{"compound": "the reaction CH3CH2OH* → CH3CH2O* + H* on Mo(110) precovered with 2.3 (EtCp) per nm²", "system": "1.75 nm² cell", "method": "harmonic transition-state theory on rev-vdW-DF2", "remark": "this method missed its lab check on clean surfaces' barriers; any barrier to entering the layer is left out", "log10 of the reaction probability per collision from the gas (300 °C, if the layer doesn't block it)": -0.6}
{"compound": "the reaction Ni(Me-amd)2* → Ni(CH3NC(CH3)NCH2)(Me-amd)* + H* on Ni/Si-terminated NiSi(111) precovered with 3.9 I per nm²", "system": "1.54 nm² cell, Me-amd: N,N'-dimethylacetamidinate", "method": "harmonic transition-state theory on r2SCAN+rVV10//rev-vdW-DF2", "remark": "the same calculation in rev-vdW-DF2 missed its lab check on clean surfaces' barriers; the barrier may be far too high, as the path may not begin at the reactant's lowest pose; the layer rearranges into a higher form than its reference, and a lower one may exist; may be too fast, as any rise to the separated fragments isn't counted", "log10 of the reaction probability per collision from the gas (300 °C, if the layer doesn't block it)": 0.0}
{"compound": "Si3H8(ads) → SiH3SiH2SiH2(ads) + H(ads) on MoSi2(112) (tetragonal, Si termination, Br precoverage 6.5 nm⁻²)", "system": "A = 1.24 nm²", "method": "harmonic transition-state theory on RPBE//rev-vdW-DF2", "remark": "the layer has a lower arrangement that the search missed; the surface itself rearranges; the layer rearranges into a higher form than its reference, and a lower one may exist", "log10 of the reaction probability per collision from the gas (300 °C, if the layer doesn't block it)": -23.4}
{"compound": "reaction Cu(hfac)(cod)* → Cu(CF3C(O)CC(CF3)O)(cod)* + H* on Al-terminated θ-CuAl2(001) precovered with 3.8 C2H5 per nm²", "system": "1.83 nm² cell, cod: 1,5-cyclooctadiene, hfac: hexafluoroacetylacetonate", "method": "harmonic transition-state theory on r2SCAN+rVV10//rev-vdW-DF2", "remark": "the same calculation in rev-vdW-DF2 missed its lab check on clean surfaces' barriers; the surface itself rearranges; the layer rearranges into a higher form than its reference, and a lower one may exist; may be too fast, as any rise to the separated fragments isn't counted", "log10 of the reaction probability per collision from the gas (300 °C, if the layer doesn't block it)": -0.7}